Calculated properties

hexagonal LuNi4B (No. 191) by r2SCAN + spin-orbit coupling (remark: not checked against measurements) -> product of bulk resistivity and electron mean free path for current along a, with constant mean free path 22.8 ×10⁻¹⁶ Ω m², ρ₀λ product along c (constant mean free path approximation) 8.94 ×10⁻¹⁶ Ω m², directionally averaged resistivity–mean free path product, constant-λ approximation 15.0 ×10⁻¹⁶ Ω m²
a-InGaZnO (In:Ga:Zn = 2:1:1), Zn atom (bonded to 4 O at 1.92 to 1.99 Å), defect-free, melt-quenched sample 4 by r²SCAN (remark: such values missed their lab check; a learned potential made the glass) -> electric quadrupole interaction constant C_Q(⁶⁷Zn) -4.8 MHz, quadrupolar asymmetry parameter ηQ 0.81
layered hexagonal (held flat) AlN with B on 4.17% of the cation sites, clamped to the wurtzite phase's (0001) plane at +1% biaxial strain, one quasi-random Al46B2N48 cell by r2SCAN+rVV10 (remark: not checked against measurements) -> unit-cell parameter a 3.113 Å, unit-cell parameter c 4.419 Å
bimolecular gas-phase abstraction step SiCl3 + PtCl2(CO)2 → SiCl4 + PtCl(CO)2 by ωB97M-V//ωB97X-D3(BJ) (remark: this method missed its lab check on transition metals' reaction enthalpies; strong spin-orbit coupling is left out) -> 298 K reaction enthalpy -144.3 kJ mol⁻¹, Gibbs free energy of reaction at 100 °C and 1 bar -145.4 kJ mol⁻¹, Gibbs free energy of reaction at 200 °C and 1 bar -145.6 kJ mol⁻¹, Gibbs free energy of reaction at 300 °C and 1 bar -145.8 kJ mol⁻¹, Gibbs free energy of reaction at 400 °C and 1 bar -146.0 kJ mol⁻¹
free pair of neutral nickel and rubidium atoms, zero of energy at infinitely separated atoms, lowest electronic state obtained by scalar-relativistic r2SCAN (remark: not checked against measurements) -> interaction energy at a separation of 2 Å 0.148 eV, interaction energy at a separation of 2.2 Å -0.419 eV, interaction energy at a separation of 2.4 Å -0.991 eV
pristine W(110), Hf(NO3)4 adsorbed on a full inhibitor layer of acetylacetone (enol) (bound by Hacac → C5H7O2* + ½ H2; 2.7 per nm²), A = 1.48 nm² per cell by rev-vdW-DF2//r2SCAN+rVV10 (remark: not checked against measurements) -> adsorption energy of the intact molecule, negative when bound -0.73 eV
perovskite SrTiO3 with 4 Ca for Sr in 8 formula units, one quasi-random cell, (110) film clamped to the lattice of SrRuO3, space group P1 by r2SCAN+rVV10 (remark: not checked against measurements; the perovskite cell's tilts and polarity may come from its cation order; functionals give different space groups; for one orientation of the dopants) -> strain energy with respect to the stress-free structure 21.9 meV per formula unit
O interstitial at the (103)[010] symmetric tilt GB in C11b MoSi2, 0.99 nm² per solute atom by r²SCAN (remark: not checked against measurements) -> segregation energy at the most stable site, relative to an interstitial site in bulk MoSi2 (negative = favourable) -1.35 eV
H3O⁺-assisted hydrolysis of Si(OSiH3)3–CH3 (a cluster mimicking low-k organosilica) at the Si–C bond in water, extra explicit H2O: 3, etchant: 1 mol/L, pathway: direct, no adduct by r2SCAN-D4/SMD//B3LYP-D4 (remark: this method missed its lab check; probably too high, as the hydronium must stay beside the bond) -> Gibbs free energy of activation ΔG‡ at 25 °C for the greatest climb from the reactants or any previously reached minimum 191.1 kJ mol⁻¹, log₁₀(k_TST/s⁻¹) per bond (25 °C, [etchant] = 1 M) -20.7
hydroxylated (0001) surface of α-Al2O3 at a bridging OH coverage of 15.3 nm⁻², band of the O-H stretch of hydrogen-bonded OH bonded to two Al (the higher in wavenumber of 2 such; one mode per cell) at the reacting site after the step O-H* + Hf(OMe)4 → O-Hf(OMe)3* + MeOH, in-plane cell area of 1.4 nm² by rev-vdW-DF2 (remark: not checked against measurements; the product may have lower forms) -> IIR per cell (E ⊥ surface) 260 km/mol
gaseous MoCp2Cl, name: chlorobis(cyclopentadienyl)molybdenum by B2GP-PLYP-D3(BJ)//ωB97X-D3(BJ) (remark: not checked against measurements) -> first vertical ionization energy 6.31 eV, E(neutral) − E(anion) with both at the neutral equilibrium geometry 0.78 eV, AEA 1.20 eV, anion vertical electron detachment energy (VEDE) 1.49 eV
α-quartz silicon(IV) oxide (No. 154), substitutional Os on the Si site, N↑ − N↓ equivalent to 1 μB at q = +1 and 0 μB at q = 0 by HISS (remark: the spin is unsure; such values missed their lab check) -> 0 K emission peak width (FWHM) for capture of a CBM electron by the +1 charge state 0.57 eV, PL FWHM (0 K, hole capture, initial charge 0) 0.59 eV
reaction Ti(CH3CH(CH3)O)4(g) + Si2H6(g) → TiSi2(s) + 4 CH3C(CH3)O(g) + 5 H2(g) by RPBE//rev-vdW-DF2 (remark: this method missed its lab check, putting depositions too far uphill) -> ΔEel for the reaction 4.27 eV, ΔrG at 200 °C, pi = 1 bar for every gas -1.17 eV, ΔrG at 300 °C, pi = 1 bar for every gas -2.14 eV, ΔrG at 400 °C, pi = 1 bar for every gas -3.11 eV
amorphous Si3N4, surface groups: 4.3 NH2/nm² + 4.3 NH/nm², reaction Mo(CO)6 → MoC6O6(NH2)* (in which the surface's Si-N bond parts, with what it took from the surface in brackets) at a full inhibitor layer of acetylacetone (enol) (bound by Hacac + NH2* → C5H7O2* + NH3; 3.4 per nm²), less one molecule per cell,, cell footprint 1.16 nm², gas pressure set to 10 Pa by transition-state theory on ωB97M-V//r2SCAN+rVV10 (remark: not checked against measurements; an unconfirmed saddle; its edge-sharing tetrahedra may be unusually reactive; one patch of a glass that a learned potential made; the slab has a lower form; with estimated vibrations) -> log10 k_fwd (k_fwd in s⁻¹, adsorbed reactant) at 250 °C -5.8
(Zn, Hf)-codoped w-AlN with Zn on 25% and Hf on 25% of cation sites, zero pressure, one Al24Zn12Hf12N48 SQS, single-domain state by GGA-PBEsol (remark: the same calculation in r2SCAN+rVV10 missed its lab check) -> piezoelectric coefficient d33 32.8 pm/V, piezoelectric coefficient d31 -11.4 pm/V, piezoelectric coefficient d15 -3.6 pm/V, film piezoelectric modulus d33,f under substrate clamping, along c 17.10 pm/V
loss of Cl⁻ from TiCl(OH) on gas-phase electron attachment to leave neutral Ti(OH) by CCSD(T)//ωB97X-D3(BJ) (remark: not checked against measurements; a ground state's spin is unsure) -> 0 K thermochemical threshold energy 1.83 eV
step Ni(CH3C(O)CC(CH3)O)* → Ni* + CH3C(O)CC(CH3)O* on the Al/Ni-terminated NiAl(110) surface by harmonic transition-state theory on r2SCAN+rVV10//rev-vdW-DF2 (remark: the same calculation in rev-vdW-DF2 missed its lab check on barriers; no saddle was found on the path) -> log10(kf/s⁻¹) at 200 °C 8.5, log10(kf/s⁻¹) at 300 °C 9.5, log10(kf/s⁻¹) at 400 °C 10.2, log10 of the reverse reaction rate per site in s⁻¹ at unit coverages and 300 °C 12.3
the transition state in the aqueous oxidation of the Si-Si bond of SiH2(SiH3)-SiH3 (a cluster model of silicon) by Br2, 3 further explicit waters, etchant at 1 mol/L, one-step oxidation; at this point: Si-Br forms, Si-O forms, Si-Si breaks and Br-Br breaks by B3LYP-D4/C-PCM -> r(Si–Si_leaving) 2.452 Å, magnitude of the imaginary wavenumber 101 cm^-1, d(Si–Br) of the forming bond 3.143 Å, angle between the incoming and leaving groups at the reaction center 130 degrees
zinc-blende InAs (F-43m), Be on In's site, charge -1, no free-carrier scattering, 1e20 defects/cm³ by HSE06 (partly with r2SCAN force constants) + T-matrix and Boltzmann transport (remark: the same calculation in r2SCAN missed its lab check on dopants that give free carriers; the defect's scattering is probably a little low) -> mean phonon-defect scattering rate at 0.5 THz (force-constant perturbation only) 0.021 ns⁻¹, mean phonon-defect scattering rate at 1 THz (force-constant perturbation only) 0.67 ns⁻¹, mean phonon-defect scattering rate at 1.5 THz (force-constant perturbation only) 11 ns⁻¹, mean phonon-defect scattering rate at 2 THz (force-constant perturbation only) 50 ns⁻¹
carbon-depositing step CHC* → CH* + C* on the (111) face of rhodium by rev-vdW-DF2 -> C–C distance at the transition state (breaking bond) 2.29 Å, ν‡ (magnitude of the imaginary frequency, fixed slab) 211 cm^-1, net atomic Bader charges summed over the adsorbate in the transition state -0.54 e, ΔZPE‡ (forward) -0.03 eV
C14 Laves phase Na2Ba (No. 194), after r2SCAN structural relaxation by r2SCAN + Boltzmann transport with a constant mean free path (remark: not checked against measurements; a lower, magnetic state may exist) -> transverse orbital magnetoresistance Δρ/ρ at Bλ = 100 T nm (averaged over three axes) 6.0 %, transverse orbital magnetoresistance Δρ/ρ at Bλ = 1000 T nm (averaged over three axes) 120 %, longitudinal orbital MR (three-axis average, field × mean free path = 100 T nm) 2.5 %, longitudinal orbital MR (three-axis average, field × mean free path = 1000 T nm) 26 %
a free-standing (001) film of 3 cation layers cut from α-PbO2-type (Pbcn) GeO2, indexed on a 4.3 × 5.3 × 4.8 Å cell, bare by one-shot HSE06 on r2SCAN+rVV10 orbitals and geometries (remark: not checked against measurements; it may have no barrier to the lower form; only metastable; the k-mesh can miss a band edge) -> two-surface average ionization energy (IE) 8.72 eV, mean of the top- and bottom-surface EAs 4.87 eV, calculated band gap (counting any surface states) 3.85 eV
protonolysis reaction TaCl5(g) + H2O2(g) → Ta(OOH)Cl4(g) + HCl(g) by transition-state theory with Eckart tunneling on ωB97M-V//ωB97X-D3(BJ) (remark: this method missed its lab check on rates) -> common logarithm of the limiting high-pressure reaction probability per collision at 100 °C -6.7, common logarithm of the limiting high-pressure reaction probability per collision at 200 °C -6.3, common logarithm of the limiting high-pressure reaction probability per collision at 300 °C -6.0, common logarithm of the limiting high-pressure reaction probability per collision at 400 °C -5.7
sublimation 1/2 Ga2(C8H18As)2(Et)4(s) → GaAsC12H28(g) (C8H18As has SMILES CC(C)(C)[As-]C(C)(C)C), molecular crystal, P2/c symmetry, primitive-cell Z = 2, hypothetical structure with the In analogue as template by r2SCAN-D4//rev-vdW-DF2 (remark: the same calculation in rev-vdW-DF2 missed its lab check on differences between like compounds) -> sublimation energy at 0 K without ZPE 156.8 kJ mol⁻¹, molar enthalpy of sublimation at T = 298 K 149.8 kJ mol⁻¹
amorphous In-Ga-Zn oxide (In:Ga:Zn = 5:1:3), In atom (neighbours O at 2.11, 2.18, 2.18, 2.27 and 2.38 Å; H at 1.76 Å; nearest metal Zn at 2.98 Å; 1.76 Å from the defect) at interstitial H (charge -1; as H on metal; nearest metals In at 1.8 Å, Ga at 2.0 Å, Ga at 2.6 Å, Zn at 2.8 Å and In at 3.4 Å) by HSE06 on r2SCAN geometries (remark: such values missed their lab check, which had only other elements; a learned potential made the glass; usually not the lowest form at this charge) -> ¹¹⁵In nuclear quadrupole coupling constant (C_Q) -301 MHz, quadrupolar asymmetry parameter ηQ 0.36
a-InGaZnO (In:Ga:Zn = 1:3:2), O atom (bonded to 1 In, 2 Ga and 1 Zn; 3.81 Å from the defect) at an O vacancy (charge 0; the missing O was bonded to 3 In and 1 Ga; nearest metals Ga at 1.7 Å, In at 2.2 Å, In at 2.5 Å, In at 2.6 Å and Zn at 3.1 Å) by r²SCAN (remark: such values missed their lab check; a learned potential made the glass) -> ¹⁷O quadrupole coupling constant (C_Q) 2.99 MHz, quadrupolar asymmetry parameter ηQ 0.68
cubic columbium (No. 229), exchange of a solute Ag atom with a neighboring Nb vacancy, migration path of 2.86 Å, initial-to-final site vector (0.5, 0.5, 0.5) in crystal coordinates by LAK + a wind-force scattering model (remark: the same calculation in r2SCAN missed its lab check; its sign is often wrong in transition metals) -> wind effective valence times resistivity, K, with the current parallel to the atomic jump (negative sign for a wind force along the electron flow) 41 μΩ cm
the reaction AlH(N(CH3)2)2* → AlH(N(CH3)2)* + N(CH3)2* on Al/Co-terminated CoAl(110) by harmonic transition-state theory on RPBE//rev-vdW-DF2 -> log10(kf/s⁻¹) at 200 °C 8.1, log10(kf/s⁻¹) at 300 °C 9.1, log10(kf/s⁻¹) at 400 °C 9.8, log10 of the reverse reaction rate per site in s⁻¹ at unit coverages and 300 °C 8.0, log10 of the reaction probability per gas-surface collision at 300 °C 0.0
an intermediate of the gas-phase oxidative addition Rh(acac) + H2 → RhH2(acac), triplet, with both the old and the new bonds; acac: acetylacetonate by r2SCAN-D4//ωB97X-D3(BJ) (remark: not checked against measurements; a ground state's spin is unsure) -> enthalpy at 298 K with respect to the infinitely separated reactants -100.9 kJ mol⁻¹
InGaZnO4 (P2/m), Li on Zn's site next to N on O's site, Ga and Zn ordered in rows, charge +3, C1 symmetry, local vibrational mode: the 3rd highest of 3 found about its light atoms, mainly a stretch of O-Li by RPBE at r2SCAN's lattice (remark: its lab check passed, but had no case like this; further local modes may be missing; may lie within the host's longitudinal optical band) -> harmonic wavenumber 720 cm^-1
a-InGaZnO (In:Ga:Zn = 4:1:1), O atom (bonded to 2 In and 2 Zn; 3.74 Å from the defect) at an O vacancy holding two H (charge 0; as two H on metals; the missing O was bonded to 4 In; nearest metals In at 2.2 Å, In at 2.2 Å, In at 2.2 Å, In at 2.3 Å and In at 3.7 Å) by HSE06 on r2SCAN geometries (remark: such values missed their lab check; a learned potential made the glass; includes a lasting rearrangement of the glass) -> ¹⁷O quadrupole coupling constant (C_Q) 2.61 MHz
SiCl3CH3* → SiCl2CH3* + Cl* on Ni(111) by RPBE//rev-vdW-DF2 (remark: not checked against measurements) -> reaction energy with each species adsorbed separately -0.70 eV